First-principles data

cubic perovskite BaSnO₃ by SevenNet-0 (machine-learned potential) => bulk modulus K 135 GPa; vs observed: bulk modulus 145.87 GPa (ceramic, 298 K, 95% dense, derived from measured E and G)
PtNi₃(001) surface (C2/m, No. 12), 8.5 Å thick film by LDA => magnetic moment per atom 0.61 Bohr magnetons per atom
CuNi₃I₈ (C2/m, No. 12), 2D sheet, 2 ML by LDA => work function 5.32 eV
ordered Hf₀.₆Zr₀.₄N (C2/m, No. 12), neutral vacancy on the Zr sublattice (V_Zr), 30 atoms/cell by r2SCAN => N(E) within ~0.4 eV of E_F 0.252 states/eV per atom
ordered Ga₀.₂Al₀.₈P₀.₈As₀.₂ (R3m, No. 160) by PBEsol => theoretical smallest direct gap 1.755 eV
AgInSSe (R3m, No. 160) by PBEsol => lattice constant a 3.853 Å, c-axis length 19.05 Å
ordered Ge₀.₂₅Si₀.₇₅ (P3m1, No. 156), Ga-on-Ge substitution (Ga_Ge) (site 3 of 3), 1/9 substitution by r2SCAN => theoretical maximum bandgap in the neighbourhood of the Fermi energy 0.341 eV, theoretical ε(lowest unoccupied) − ε(highest occupied) 0.000 eV
MnVO₄ (Cmmm, No. 65) by PBE => N(E) within ~0.2 eV of E_F 0.425 states/eV per atom, max. atomic spin moment m_s 2.555 μ_B
PbSn₄Se₅ (I4/mmm, No. 139) by PBEsol => lattice constant a 4.226 Å, c-axis length 29.90 Å
beta-GaAlO3 (C2/m), (100) surface, 17.7 Å film by LAK (remark: doubtful: it includes the strain energy of another functional's geometry) => specific surface energy 0.87 J m⁻²
Al₂BAs₃(11-20) surface (P3m1, No. 156), 5.7 Å thick film by HSE06@PBE (remark: doubtful: the step to a band edge, which was taken from another method's bands, may not hold here) => theoretical energy gap 0.74 eV
Ga₃PAs₂(10-10) surface (P6₃mc, No. 186), 10.2 Å thick film by RPBE => theoretical energy gap 1.15 eV
WRuN (P4/nmm), (100) surface, 5.7 Å film by MACE-MPA-0 (machine-learned potential) (remark: doubtful: the cells may differ in a second way, such as a distortion that only some of them made, so their differences needn't come from the stated change) => specific surface energy 2.27 J m⁻²
YPtCd (I4mm), neutral C interstitial, 27-atom cell by PBEsol => N(E) within ~0.4 eV of E_F 0.343 states/eV per atom
Hf2TiS6 (C2/m), sheet, 1 layer by PBE+D3(BJ) => mean nearest-neighbour (NN) spacing 2.476 Å, thickness between the outermost atoms 2.961 Å, lattice constant a 3.540 Å, lattice constant b 18.36 Å
InAlO3 (R3c) by PBE+D3 (remark: doubtful: it includes the strain energy of another functional's geometry) => formation enthalpy -2.28 eV per atom